La5AuSn2 (Pbam) / DFT (r2SCAN) / average volume per atom 33.2 Å3/atom
Ba$_4$SrCa$_3$ (Pmn2$_1$) / DFT (r2SCAN) / average volume per atom 55.7 Å3/atom
RbPtWO$_6$ (Imma) / DFT (r2SCAN) / average volume per atom 14.7 Å3/atom
NaPuWO$_4$(SeO$_4$) (I$\bar{4}$) / r2SCAN+U / average volume per atom 13.2 Å3/atom